PBEsol predicts that N$_{3}$YZr$_{2}$ (P$\bar{3}$m1) (remark: without LO-TO splitting) has a highest Γ-point phonon frequency of 499 cm^-1. HSE06 predicts that a Ta-on-Ti substitution (next to 8 Fe) in Fe$_{3}$NiTi$_{4}$ (Pmmm) (1 in 16) has an electronic DOS in a window of about ±0.4 eV centered on the Fermi energy of 0.488 states/eV per atom. HSE06 predicts that a thin film exposing the (100) face of AuY (about 11 Å thick, with Ag for the outermost Au) has a theoretical bandgap of 0.00 eV. mBEEF gives Se$_{2}$SmTl(11$\bar{2}$0) surface (R$\bar{3}$m) (4.2 Å film) a largest local magnetic moment (spin contribution) of 5.306 Bohr magnetons. r²SCAN+D3(BJ) predicts that a Lu-on-Ba substitution in Ba$_{2}$LaO$_{6}$Ru (R$\bar{3}$) (1 in 6) (remark: not the ground state) has an energy of substitution of -0.72 eV. rev-vdW-DF2 predicts that a 2D sheet of Sb$_{3}$Se$_{4}$ (C2/m) (1 layer) (remark: doubtful: it relaxed to a cell whose proportions differ from the given one's by over 8%) has a formation energy of -0.15 eV/atom. PBEsol gives Cd$_{3}$MgN$_{8}$Ti$_{4}$ (P1) a formation energy of -0.92 eV/atom. HSE06 gives MgSc$_{2}$Zn(110) surface (P4mm) (8.9 Å film) (remark: doubtful: it includes the strain energy of another functional's geometry) a surface formation energy of 1.06 J m-2. EAM (force field) gives CoNi$_{3}$Pd$_{3}$(11$\bar{2}$0) surface (R3m) (3.9 Å film) a surface formation energy of 1.87 J m-2. HSE06 predicts that Ag4CuAuN2Te8 (P-4) has a formation energy of 0.34 eV/atom. PET-MAD-S 1.6 (machine-learned potential) predicts that Be$_{2}$HgTe$_{4}$Zn (P3m1) has a formation energy of -0.37 eV/atom. PBEsol predicts that Se substituting for S (next to 2 Mg and 2 Zn) in MgZn3S4 (Pmm2) (1 in 16) has an energy of substitution of 0.46 eV. r²SCAN+rVV10 predicts that a neutral K vacancy in Cl$_{6}$KV (F$\bar{4}$3m) (32-atom cell) has a largest local magnetic moment (spin contribution) of 0.050 Bohr magnetons. HSE06 gives O$_{4}$WZn$_{2}$ (C2/c) a theoretical direct band gap of 2.109 eV. PBEsol predicts that BiSe$_{2}$Ti(11$\bar{2}$0) surface (P$\bar{6}$m2) (7.0 Å film) has a net magnetization of 0.00 μB per atom. PBEsol predicts that Al$_{3}$Au$_{2}$Cu$_{2}$GaTa$_{16}$ (I422) has an electronic DOS in a window of about ±0.4 eV centered on the Fermi energy of 0.688 states/eV per atom and a ΔH$_{mix}$ relative to Ta$_{8}$CuAuGa$_{2}$ (P422) and Ta$_{8}$CuAuAl$_{2}$ (P422) of -5.180 meV atom⁻¹.